DFT results

PET-OMat-S (machine-learned potential) gives Ge₂Si₃C₃ in Pm, no. 6 a formation energy of 0.26 eV atom⁻¹.

r2SCAN gives SrBaRbO₆Cl in R3m, no. 160 a conduction-band effective mass of 0.66 m_e.

r2SCAN gives HgCd₂SSe₂ in P1, no. 1 a mean nearest-neighbour (NN) distance of mercury for a coordination number of 4 of 2.649 Å.

r2SCAN predicts that Ga₂MgS₃Se in P1, no. 1 has a conduction-band effective mass of 0.27 m_e.

SCAN+rVV10 gives MoTa₂Nb₃ in Amm2, no. 38 a density of states N(E) averaged over approximately EF ± 0.2 eV of 1.130 states/eV per atom.

rVV10 predicts that HfSSe in C2/m, no. 12 has a formation energy of -1.47 eV atom⁻¹.

r2SCAN gives Hf₃Si₅C₈ in P3m1, no. 156 a theoretical band gap Eg of 0.92 eV.

HSE06 predicts that InSbF₆ in C2/m, no. 12 (+2.25% shear strain between [100] and [010]) (remark: doubtful: the cells may differ in a second way, such as a distortion that only some of them made, so their differences needn't come from the stated change) has a theoretical band gap Eg of 4.33 eV.

PBEsol predicts that CuNiRhSi in F4̄3m, no. 216 has a lowest zone-center optical phonon frequency (negative if imaginary) of 182.5 1/cm.

r2SCAN predicts that SnK₂Br₄ in C2/m, no. 12 has a formation energy of -1.58 eV atom⁻¹.

HSE06 gives Si₇Sn in I4̄2m, no. 121 a theoretical lowest direct band-gap energy E_dir of 1.190 eV.

evGW@r2SCAN gives Cu₂MgGeSe₄ in I4̄2m, no. 121 a theoretical band gap Eg of 0.79 eV.